First-principles data

O_i at the Frank partial (vacancy type) in cubic Si in Fd-3m, No. 227 (Burgers vector 1/3⟨111⟩, line along ⟨110⟩, fault plane (111), core structure: 5/7 ring, with every atom fourfold, one defect per 15.4 Å of line) was studied in r2SCAN, where its distance between O and its closest neighboring atom at the core, charge 0 equals 1.65 Å, its Löwdin Q(O), core site, charge state 0 equals -0.79 e, its separation between the most favourable binding site and the centre of the dislocation core in charge state 0 equals 2.8 Å and its Voronoi excess volume, before segregation, of its most favourable core site at charge 0 equals 4.2 %.